Calculated properties

Formula, Space group, Case, Method, Remark, Result
a-InGaZnO4 (cooling rate 270 K/ps), -, "In atom (neighbours O at 2.02, 2.11, 2.16, 2.20 and 2.26 Å; nearest metal Zn at 3.03 Å; 5.02 Å from the defect) at an O vacancy (charge +1; the missing O was bonded to 2 In and 2 Zn; nearest metals Zn at 1.9 Å, In at 2.2 Å, In at 2.3 Å, Zn at 2.5 Å and Zn at 3.2 Å)", HSE06 on r²SCAN geometries, not checked against measurements; a learned potential made the glass; this method's Ga and In couplings were 30 to 70% too small in two measured radicals; the isotropic part lacks core polarization; this form is never the stable one in HSE06, a_iso(¹¹⁵In) 108 MHz; ¹¹⁵In hyperfine interaction along the principal axis of weakest coupling 105 MHz; middle eigenvalue of the In-115 hyperfine matrix (ordered by magnitude) 105 MHz; ¹¹⁵In hyperfine coupling tensor principal component (largest in magnitude) 113 MHz
(101)-oriented α-cristobalite SiO2 with a single-silanol surface concentration of 4.9 × 10¹⁴ cm⁻², -, "O atom (in C5H13O2Si; bonded to C and Si; accepting an H bond from O; one of 2 alike) of the adsorbed product of the step O-H* + Si(nPr)(OMe)3 → O-Si(nPr)(OMe)2* + MeOH, coverage 0.61 per nm²", r²SCAN+rVV10, the product may have lower forms, O-C bond distance 1.43 Å; O-Si bond distance 1.64 Å; H-to-acceptor distance in the hydrogen bond received from oxygen 1.86 Å; height z (z = 0 at the top heavy atom of the adsorbate-free surface) 1.4 Å
amorphous HfO2 with 6.7 OH groups/nm², -, "Cl atom (in ClOS; bonded to S; accepting an H bond from O) of reacted SOCl2 (split into ClO2S (with O from the slab, on Hf) and Cl (on Hf)), coverage 0.84 per nm²", HSE06 ΔSCF on r²SCAN+rVV10 geometries, "not checked against measurements; one small patch, and a learned potential made the glass; other products may be lower", Cl 2p3/2 CLS vs. S-bonded Cl in gas-phase SOCl2 -3.57 eV
Si, -, "substitutional sulfur adjacent to the nickel interstitial (S_{Si}–Ni_{i}), net spin 0 μB at charge +2 and 1 μB at charge +1", r²SCAN, such values missed their lab check, "ΔE_rel at q = +2, initial geometry q = +1 0.07 eV; dimensionless Huang–Rhys coupling constant S for the defect relaxing in charge state +2 from its charge +1 geometry 3.6; effective phonon energy ħΩ in charge state +2, along the +2/+1 configuration coordinate 19 meV; ΔE_rel at q = +1, initial geometry q = +2 0.05 eV; dimensionless Huang–Rhys coupling constant S for the defect relaxing in charge state +1 from its charge +2 geometry 3.4; effective phonon energy ħΩ in charge state +1, along the +2/+1 configuration coordinate 16 meV"
pristine molybdenum (110) substrate, -, "C atom (bonded to 2 H and 2 C) of intact adsorbed butanal, coverage 0.89 per nm²", RPBE ΔSCF on r²SCAN+rVV10 geometries, "its lab check passed, but had no case like this", BE(C 1s) relative to the Fermi edge with single-line experimental calibration 285.07 eV
B in place of one Co atom in the top plane of the ferromagnetic Co(0001) surface, -, -, BEEF-vdW on rescaled rev-vdW-DF2 geometries, the same calculation in rev-vdW-DF2 missed its lab check on pure metals, "incorporation energy of B in place of Co (B supplied by gaseous BH3 minus 3/2 H2, removed atom added to the ferromagnetic Co crystal) -0.36 eV; segregation energy relative to the equivalent site 4.0 Å below the surface (negative if this site is favored) -0.56 eV"
bare Ru(0001), -, "reaction Hf(NMe2)4 → C8H23HfN4* + H* (by C-H scission; Hf(NMe2)4 = tetrakis(dimethylamido)hafnium) at a full inhibitor layer of 1,3-dimethylimidazol-2-ylidene (bound by IMe → C5H7N2* + ½ H2; 3.8 per nm²), less one molecule per cell,, 1.57 nm² cell", r²SCAN+rVV10, -, "Bader atomic charge of the Ru atom taking part in the reaction, at the transition state 0.04 e; Bader atomic charge of the C atom taking part in the reaction, at the transition state 0.27 e; Bader atomic charge of the H atom taking part in the reaction, at the transition state -0.06 e"
bare amorphous Al2O3, -, "surface O atom (bonded to 2 Al, and to Al of the adsorbate; 0.1 Å above the adsorbate-free surface's top heavy atom; one of 2 alike) beside reacted AlMe3 (split into C2H6Al (on Al and O) and CH3 (on Al)), coverage 0.90 per nm²", PBEsol ΔSCF on r²SCAN+rVV10 geometries, "its lab check passed, but had no case like this; one small patch, and a learned potential made the glass; other products may be lower", "O 1s BE (vs. E_vac of the adsorbate-free surface, one-point calibration to experiment) 537.32 eV; O 1s BE shift from the substrate signal 0.43 eV"
gas-phase dissociative electron attachment e⁻ + SiMe2(OH) → SiMe(OH) + CH3⁻, -, -, r²SCAN-D4//ωB97X-D3(BJ), not checked against measurements, 0 K thermochemical limit for the reaction 2.46 eV
polar Pca2₁ HfO2 containing Gd on 12.5% of cation sites together with compensating O-site vacancies on 3.12% of O sites, -, "(111) film at +2% biaxial strain, one quasi-random Hf28Gd4O62 cell, single domain, axis 1 the long one and 3 along the polarization as counted from fluorite", r²SCAN+rVV10, -, clamped-ion C33 416 GPa
"indium gallium oxide (amorphous, 3 In per 1 Ga)", -, "Ga atom (neighbours O at 1.83, 1.89, 1.89 and 2.06 Å; nearest metal In at 2.96 Å; 1.69 Å from the defect) at an O vacancy (charge +1; the missing O was bonded to 3 In and 1 Ga; nearest metals Ga at 1.7 Å, In at 1.9 Å, In at 2.4 Å, In at 3.2 Å and Ga at 3.4 Å)", HSE06 on r²SCAN geometries, a learned potential made the glass; it may ionize in a larger cell; this form is never the stable one in HSE06, atomic s spin population ρs in the PAW sphere 0.042 electrons; p spin population ρp inside the atom's PAW sphere 0.047 electrons; on-site d spin population (PAW sphere) 0.011 electrons
CH3NCH2* dissociation to CH3NCH* and H* on C54-phase TiSi2(131) with mixed Si/Ti termination (indexed with a < b < c), -, -, rev-vdW-DF2, -, "length of the breaking C-H bond in the transition state 1.68 Å; imaginary frequency of the transition state (magnitude, rigid slab) 882 cm⁻¹; q_Bader(ads) at the TS -1.40 e; ZPE correction to Ea,fwd -0.17 eV"
gas-phase reaction Al(iBu)3 → AlH(iBu)2 + Me2C=CH2, -, -, transition-state theory on ωB97M-V//PBE0-D3(BJ), not checked against measurements; the saddle lies below the separated products, log10(k∞/s⁻¹) at 200 °C 1.4; log10(k∞/s⁻¹) at 300 °C 3.5; log10(k∞/s⁻¹) at 400 °C 5.1
beta-Si3N4, P63/m, "Bi on Si's site, charge -1, atom: N with 2 Si at 1.70 Å and 1 Bi at 2.18 Å, 1.9 Å from the defect", HSE06 ΔSCF on r²SCAN geometries, such values missed their lab check, N 1s core-level shift relative to the same site in the perfect crystal -1.40 eV; ΔEB(N 1s) relative to the perfect-crystal N site average -1.30 eV
gaseous MoCl(OH), -, name: chloro(hydroxo)molybdenum, ωB97M-V//ωB97X-D3(BJ), -, Mo 4d character of the added electron's orbital in the geometry-optimised anion 74 %; O 2p character of the added electron's orbital in the geometry-optimised anion 14 %; Cl 3p character of the added electron's orbital in the geometry-optimised anion 8 %; r_rms of the extra electron's orbital in the relaxed anion 1.5 Å